DFT results

r2SCAN gives tetragonal BiF3OPb(100) in P4/nmm a surface energy of 0.33 J/m².